{"compound": "Si-terminated bare CoSi2(111) surface (outermost trilayer Si-Co-Si)", "system": "surface Co atom (bonded to 7 Si, and to Si of the adsorbate; 0.5 Å below the adsorbate-free surface's top heavy atom) beside reacted SiH2I2 (split into SiH2 (on Co and Si) and 2 × I (on Co and Si)), coverage 0.91 per nm²", "method": "RPBE ΔSCF on r²SCAN+rVV10 geometries", "remark": "its lab check passed, but had no case like this; its calibration, in a metal, may not carry over; other products may be lower", "Co 2p3/2 core-level binding energy relative to E_F (calibrated against one experimental peak) [eV]": 778.60}
{"compound": "clean Co(0001)", "system": "surface Co atom (bonded to 9 Co, and to Si of the adsorbate; 0.1 Å below the adsorbate-free surface's top heavy atom) beside reacted SiCl4 (split into Cl2Si (on Co) and 2 × Cl (on Co)), coverage 1.19 per nm²", "method": "PBEsol ΔSCF on r²SCAN+rVV10 geometries", "remark": "its lab check passed, but had no case like this; its calibration, in a metal, may not carry over; other products may be lower; about the mean of a spin-split line", "Co 2p3/2 core-level binding energy relative to E_F (calibrated against one experimental peak) [eV]": 778.35}